{"compound": "melt-quenched amorphous GeSbTe (atomic ratio Ge:Sb:Te = 17:11:72)", "method": "r2SCAN+rVV10", "remark": "a learned potential made the glass", "density [g/cm³]": 5.552, "Young's modulus [GPa]": 19.8, "mean coordination": 2.63, "mean bond length [Å]": 2.763, "formation energy [eV/atom]": 0.0520}
{"compound": "a-CoZrGeP (atomic ratio Co:Zr:Ge:P = 56:11:14:19)", "method": "r²SCAN", "remark": "a learned potential made the glass", "density [g/cm³]": 7.744, "mean coordination": 11.2, "mean bond length [Å]": 2.584, "formation energy [eV/atom]": -0.323}
{"compound": "amorphous In68Ga32 oxide", "method": "r2SCAN+rVV10", "remark": "a learned potential made the glass", "density [g/cm³]": 6.372, "Young's modulus [GPa]": 104, "mean coordination of the cations": 5.21, "mean bond length [Å]": 2.081, "formation energy [eV/atom]": -1.84}
{"compound": "amorphous Hf42Si34Al24 oxide", "method": "r2SCAN+rVV10", "remark": "a learned potential made the glass", "density [g/cm³]": 5.510, "Young's modulus [GPa]": 114, "mean coordination of the cations": 5.05, "mean bond length [Å]": 1.912, "formation energy [eV/atom]": -3.31}
{"compound": "melt-quenched amorphous In₂₇.₉Sn₈.₅Zn₂.₃O₆₁.₂", "method": "r2SCAN+rVV10", "remark": "a learned potential made the glass", "density [g/cm³]": 6.737, "Young's modulus [GPa]": 113, "mean coordination of the cations": 5.62, "mean bond length [Å]": 2.129, "formation energy [eV/atom]": -1.77}
{"compound": "melt-quenched amorphous Y₃₃.₂Sc₆.₈O₆₀", "method": "r2SCAN+rVV10", "remark": "a learned potential made the glass", "density [g/cm³]": 4.923, "Young's modulus [GPa]": 114, "mean coordination of the cations": 6.07, "mean bond length [Å]": 2.256, "formation energy [eV/atom]": -3.80}
{"compound": "melt-quenched amorphous In₁₈Zn₁₆.₃Sn₇.₅O₅₈.₂", "method": "r2SCAN+rVV10", "remark": "a learned potential made the glass", "density [g/cm³]": 6.415, "Young's modulus [GPa]": 108, "mean coordination of the cations": 5.14, "mean bond length [Å]": 2.088, "formation energy [eV/atom]": -1.70}
{"compound": "melt-quenched amorphous Al₃₁.₂Ta₂.₇Hf₂.₃La₂.₃O₆₁.₅", "method": "r2SCAN+rVV10", "remark": "a learned potential made the glass", "density [g/cm³]": 4.462, "Young's modulus [GPa]": 151, "mean coordination of the cations": 4.97, "mean bond length [Å]": 1.916, "formation energy [eV/atom]": -3.29}
{"compound": "melt-quenched amorphous Ti₁₇.₆Nb₁₁.₃Hf₂.₅O₆₈.₆", "method": "r2SCAN+rVV10", "remark": "a learned potential made the glass", "density [g/cm³]": 4.617, "Young's modulus [GPa]": 104, "mean coordination of the cations": 5.76, "mean bond length [Å]": 1.967, "formation energy [eV/atom]": -3.15}
{"compound": "amorphous Si92B8 oxynitride with 60% N", "method": "r2SCAN+rVV10", "remark": "a learned potential made the glass", "density [g/cm³]": 2.737, "Young's modulus [GPa]": 170, "mean coordination of the cations": 3.89, "mean bond length [Å]": 1.688, "formation energy [eV/atom]": -1.69}
{"compound": "melt-quenched amorphous Zn₃₅.₈Ga₁₁.₃O₅₂.₈", "method": "r2SCAN+rVV10", "remark": "a learned potential made the glass", "density [g/cm³]": 5.374, "Young's modulus [GPa]": 91.5, "mean coordination of the cations": 4.18, "mean bond length [Å]": 1.955, "formation energy [eV/atom]": -1.67}
{"compound": "melt-quenched amorphous Hf₁₈.₆Al₁₃.₃Ta₃.₂O₆₅", "method": "r2SCAN+rVV10", "remark": "a learned potential made the glass", "density [g/cm³]": 7.351, "Young's modulus [GPa]": 147, "mean coordination of the cations": 5.65, "mean bond length [Å]": 2.001, "formation energy [eV/atom]": -3.47}
{"compound": "amorphous Fe66B28Ga6", "method": "r²SCAN", "remark": "a learned potential made the glass", "density [g/cm³]": 7.214, "mean coordination": 11.9, "mean bond length [Å]": 2.430, "formation energy [eV/atom]": -0.0218}
{"compound": "melt-quenched amorphous Al₂₈.₃Ca₁₄.₆O₅₇.₁", "method": "r2SCAN+rVV10", "remark": "a learned potential made the glass", "density [g/cm³]": 2.935, "Young's modulus [GPa]": 102, "mean coordination of the cations": 4.80, "mean bond length [Å]": 2.043, "formation energy [eV/atom]": -3.28}
{"compound": "amorphous La oxynitride with 13% N", "method": "r2SCAN+rVV10", "remark": "a learned potential made the glass", "density [g/cm³]": 6.148, "Young's modulus [GPa]": 75.2, "mean coordination of the cations": 5.91, "mean bond length [Å]": 2.453, "formation energy [eV/atom]": -3.29}
{"compound": "amorphous As5Te90S5", "method": "r2SCAN+rVV10", "remark": "a learned potential made the glass", "density [g/cm³]": 5.586, "Young's modulus [GPa]": 18.7, "mean coordination": 2.29, "mean bond length [Å]": 2.797, "formation energy [eV/atom]": 0.117}